{"compound": "AgCrSi₂O₆", "space_group": "C2/c", "method": "r²SCAN", "remark": "the magnetic order is undecided", "maximum magnetic moment on an individual atom [μ_B]": 2.42, "spontaneous magnetization [T]": 0.32, "energy by which FM order is favored over the best competing order [meV per magnetic atom]": 0.0}
{"compound": "VO", "space_group": "P-62m", "measured": "VO (NaCl structure, Fm-3m): density 5.6 g/cm³ (about 15% Schottky vacancies, pyknometry)", "method": "HSE", "calculated minimum direct energy gap [eV]": 1.50, "ρ [g/cm³]": 5.26}
{"compound": "Rb₂FeTiO₄", "space_group": "C2", "method": "r2SCAN+U", "remark": "the magnetic order is undecided", "magnetization M [μB/atom]": 0.50}
{"compound": "KHSO₄", "space_group": "P1", "method": "DD-RSH-CAM", "calculated bandgap difference (lowest direct − fundamental, DD-RSH-CAM) [eV]": 0.16}
{"compound": "HeLaOBr", "space_group": "P4/nmm", "method": "HSE", "calculated band-gap energy [eV]": 5.66}
{"compound": "TaI₂Cl₂", "space_group": "Immm", "method": "r2SCAN+rVV10", "ρ [g/cm³]": 5.57, "energy relative to competing phases [meV per atom]": -22, "cohesive energy (E_coh) [eV/atom]": 3.89}
{"compound": "PdSn₂", "space_group": "Pa-3", "method": "r²SCAN", "ρ [g/cm³]": 8.12, "energy relative to competing phases [meV per atom]": 130, "cohesive energy (E_coh) [eV/atom]": 3.75, "electronic density of states at the Fermi level N(E_F) [per eV per atom]": 0.52}
{"compound": "AgF₂", "space_group": "Cmce", "measured": "AgF2 (orthorhombic, Pbca): density 5.942 g/cm³", "method": "r2SCAN+rVV10", "ρ [g/cm³]": 5.95, "cohesive energy (E_coh) [eV/atom]": 2.99}
{"compound": "MgV₃O₄", "space_group": "Pmmm", "method": "r2SCAN+U", "V/N [A^3/atom]": 9.9}
{"compound": "LaPd₂Pt₃", "space_group": "P6/mmm", "method": "r²SCAN", "enthalpy of formation [eV/atom]": -0.78}
{"compound": "TiWC₂", "space_group": "P6₃/mmc", "system": "compare: mixture", "method": "PBEsol against the same mixture", "PBEsol energy relative to the mixture of competing phases [meV per atom]": -12}
{"compound": "Li₆MgHfO₆", "space_group": "R3", "method": "HSE", "calculated band-gap energy [eV]": 6.85}
{"compound": "Na₃La₅Sb₆", "space_group": "R3", "method": "r2SCAN+rVV10", "ρ [g/cm³]": 5.46, "energy relative to competing phases [meV per atom]": 139, "cohesive energy (E_coh) [eV/atom]": 4.06}
{"compound": "Ag₂ZnIn₂S₅", "space_group": "Cm", "method": "r²SCAN", "ρ [g/cm³]": 4.75, "energy relative to competing phases [meV per atom]": 21, "cohesive energy (E_coh) [eV/atom]": 3.31}
{"compound": "mackinawite (FeS)", "space_group": "P4/nmm", "measured": "FeS (troilite, P-62c): formation enthalpy -100 kJ/mol, or -0.5182 eV/atom (298.15 K)", "method": "r2SCAN+rVV10", "enthalpy of formation [eV/atom]": -0.53}
{"compound": "GdCu₅", "space_group": "P6/mmm", "method": "r²SCAN", "incompressibility [GPa]": 121}
{"compound": "Sc2Zr3CSb3", "space_group": "P63/mcm", "method": "r²SCAN", "V/N [A^3/atom]": 19.9}
{"compound": "K₂Cu(CO₃)₂", "space_group": "Fdd2", "method": "r²SCAN", "enthalpy of formation [eV/atom]": -1.61}
{"compound": "Fe₂WO₆", "space_group": "P4₂/mnm", "method": "GGA-PBE", "magnetization M [μB/atom]": 0.00}
{"compound": "La₃Mg₄Cu₂", "space_group": "P-62m", "method": "GGA-PBE", "magnetization M [μB/atom]": 0.00}
{"compound": "BeAlSiO₄F", "space_group": "Cc", "method": "r²SCAN", "magnetization M [μB/atom]": 0.00}
{"compound": "NaSiBO₄", "space_group": "P6₃", "method": "DD-r2SCANH", "calculated band-gap energy [eV]": 9.86}
{"compound": "ZnHfF₆", "space_group": "Fm-3m", "method": "r²SCAN", "ρ [g/cm³]": 4.60, "cohesive energy (E_coh) [eV/atom]": 5.14}
{"compound": "Sr5Co2Fe2O11", "space_group": "Aea2", "method": "r2SCAN+U", "enthalpy of formation [eV/atom]": -2.33}
{"compound": "AlNbCl8", "space_group": "Pmmn", "method": "r2SCAN+D4", "magnetization M [μB/atom]": 0.00}
{"compound": "scheelite YbPO₄", "method": "r²SCAN", "ρ [g/cm³]": 7.07, "energy relative to competing phases [meV per atom]": 66, "cohesive energy (E_coh) [eV/atom]": 5.81}
{"compound": "MnFeCoNi", "space_group": "P4mm", "method": "r²SCAN", "ρ [g/cm³]": 7.95, "cohesive energy (E_coh) [eV/atom]": 4.51, "electronic density of states at the Fermi level N(E_F) [per eV per atom]": 0.603}
{"compound": "Ca₂MnNbO₆", "space_group": "P2₁/c", "method": "GGA-PBE", "magnetization M [μB/atom]": 0.00}
{"compound": "Cs₃PaO₄", "space_group": "I-4m2", "method": "r²SCAN", "magnetization M [μB/atom]": 0.00}
{"compound": "Ba₂CrS₄", "space_group": "P2₁/m", "method": "r²SCAN", "magnetization M [μB/atom]": 0.29}
{"compound": "CsNaZrF₆", "space_group": "Cmc2₁", "method": "r²SCAN", "enthalpy of formation [eV/atom]": -3.65}
{"compound": "BaPdPtSb₂", "space_group": "I4/mmm", "method": "r²SCAN", "V/N [A^3/atom]": 24.7}